Computed values

When a Ge_Cd center in greenockite (CdS) (substituted fraction x = 1/18) is calculated with HSE06, the calculated largest gap near EF is 1.423 eV and the calculated energy gap between occupied and unoccupied states is 1.423 eV. Measurements on undoped CdS (P63mc) find a band gap of 2.4 eV (295 K).
When In substituting for Pd in SrRhPdP2 [I-4m2] (1 in 5) is calculated with r2SCAN+SOC, the electronic density of states near the Fermi level (within about 0.4 eV) is 0.501 states/eV per atom.
When an In_Ge center in tetragonal Cu3Ga4GeSr2 [P-4m2, #115] (substituted fraction x = 1/4) is calculated with r2SCAN+rVV10, the electronic density of states near the Fermi level (within about 0.4 eV) is 0.373 states/eV per atom.
When the (0 0 1) surface of tetragonal Cd2Hg [I4/mmm, #139] (film 13.0 angstroms in thickness) is calculated with PBEsol (remark: doubtful), the electronic density of states near the Fermi level (within about 0.2 eV) is 0.445 states/eV per atom.
When a Vac_Zn^× center in tetragonal AlCuNiZn [P4mm, #99] (32-atom host supercell) is calculated with PBEsol, the electronic density of states near the Fermi level (within about 0.4 eV) is 0.371 states/eV per atom.
We ran PBEsol on Te substituting for P (site 1 of 2) in BaGe7P12 [R-3] (1 in 24) and found that its ΔE_sub is 1.21 eV.
We ran PBEsol on monoclinic Na2NiO4Pd [P2/m, #10] and found that its K0 is 119 GPa.
When ZrNbSb [I4/mmm] is calculated with PET-OMAD-S (machine-learned potential), the K0 is 129 GPa.
When a Hf_Zr center (site 1 of 2) in tetragonal N4TiZr3 [I4/mmm, #139] (doped with 8.33% hafnium) is calculated with PBEsol, the electronic density of states near the Fermi level (within about 0.4 eV) is 0.387 states/eV per atom.
We ran optB88-vdW on the (1 1 0) surface of tetragonal Mo2NbTa [P4/mmm, #123] (film 4.5 angstroms in thickness) and found that its work function φ is 4.68 eV.
When a Sb_Ti center in r-Al2Ti (substituted fraction x = 1/8) is calculated with HSE06, the electronic density of states near the Fermi level (within about 0.4 eV) is 0.382 states/eV per atom.
We ran SG4 on the (0 1 0) surface of orthorhombic GaRhY [Pnma, #62] (film 8.5 angstroms in thickness) and found that its electronic density of states near the Fermi level (within about 0.2 eV) is 0.715 states/eV per atom.
When the (0 0 1) surface of tetragonal Al3Fe [P4_2/mnm, #136] (film 15.7 angstroms in thickness) is calculated with r2SCAN, the E_vac − E_VBM is 3.99 eV.
When a (110) film of MoV2 (approx. thickness 11 Å, Nb instead of the outermost V) is calculated with r2SCAN, the work function φ is 4.73 eV.
When the (010) surface of KRuPb2O6 [P21/c] (12.5 Å film) is calculated with HSE06, the electronic density of states near the Fermi level (within about 0.2 eV) is 0.115 states/eV per atom, the degree of spin polarisation around EF is -19.25 % and the largest local magnetic moment (spin contribution) is 1.437 μB.
We ran N12 on the (11-20) surface of rhombohedral Na2O6TeTi [R-3, #148] (film 10.8 angstroms in thickness) and found that its E_vac − E_VBM is 6.52 eV.
We ran r2SCAN on a Sr_Ce center in hexagonal Al3CeNi2 [P6/mmm, #191] (substituted fraction x = 1/6) and found that its ΔE_sub is 1.46 eV.
When monoclinic Bi2Ga2Hf3Pt4Zr [C2, #5] is calculated with HSE06, the density is 12.93 g cm⁻³, the avg. NN distance rNN is 2.674 Å, the lattice parameter a is 8.941 Å, the lattice parameter b is 12.60 Å, the unit-cell parameter c is 6.321 Å and the conventional unit cell angle β is 134.9 deg.
We ran HSE06 on the (11-20) surface of rhombohedral AsInSeZn [R3m, #160] (film 16.7 angstroms in thickness) and found that its E_vac − E_VBM is 5.57 eV.
We ran HSE06 on the (10-11) surface of rhombohedral In2Se6Ta3 [R32, #155] (film 10.1 angstroms in thickness) (remark: doubtful: it includes the strain energy of another functional's geometry) and found that its surface energy γ is 0.89 J/m².
We ran r2SCAN on Ta substituting for Y in Y2Si2O7 [P21/m] (1 in 8) and found that its total magnetization of the cell is 2 μB.
When wurtzite CdO [P6_3mc, #186] is calculated with LDA (remark: doubtful: it includes the strain energy of another functional's geometry), the E_f is -1.17 eV per atom. Measurements on CdO (NaCl structure, Fm-3m) find a formation enthalpy of -1.32 eV/atom.
We ran LDA on a Br_Te center in tetragonal SiTaTe [P4/nmm, #129] (substituted fraction x = 1/8) (remark: doubtful: it includes the strain energy of another functional's geometry) and found that its ΔE_sub is -0.03 eV.
We ran HSE06+D3 on a sheet of monoclinic AuPS2 [Pm, #6] (3-layer stack) and found that its calculated band gap is 1.27 eV.
When rhombohedral Ba3NaO6Sb [R-3c, #167] is calculated with DSH, the calculated largest gap near EF is 6.263 eV and the calculated energy gap between occupied and unoccupied states is 6.263 eV.
We ran PBEsol on the (0 0 1) surface of orthorhombic NiRh4 [Immm, #71] (film 6.6 angstroms in thickness) and found that its avg. NN distance rNN is 2.509 Å, its film thickness measured between the outermost atomic centers is 4.960 Å and its minimum atomic pair distance r_min is 2.480 Å.
When a Cl_S center (next to 1 Hf and 2 V) in a sheet of Hf2S4Te2V (substituted fraction x = 1/12) is calculated with r2SCAN (remark: doubtful), the total magnetization of the cell is 5.484 μB.
When the (1 0 0) surface of monoclinic Cu3Pd2Y2 [C2/m, #12] (film 4.4 angstroms in thickness) is calculated with PBEsol+DMFT, the calculated band gap is 0.00 eV.
We ran PBEsol on triclinic Al4IIn4S7 [P1, #1] (closely spaced dopants) and found that its closest separation of the I atom pair is 3.614 Å.
When a neutral Ga-on-Zn antisite in LaZnGa3 [I4mm] (25-atom cell) is calculated with r2SCAN, the electronic density of states near the Fermi level (within about 0.4 eV) is 0.255 states/eV per atom.
When the (0 0 1) surface of tetragonal IPdTe [P4_2/mmc, #131] (film 5.6 angstroms in thickness) is calculated with HSE06 (remark: doubtful: it includes the strain energy of another functional's geometry), the surface energy γ is 0.20 J/m².
We ran HSE12 on the (10-10) surface of trigonal AgMg6Pt2 [P-3m1, #164] (film 15.9 angstroms in thickness) and found that its calculated band gap is 0.00 eV.